Simulation summary

Compound  Symmetry  Method  Formation energy per atom [eV atom⁻¹]
Cd3HgSTe3  Imm2, orthorhombic  LDA  -0.4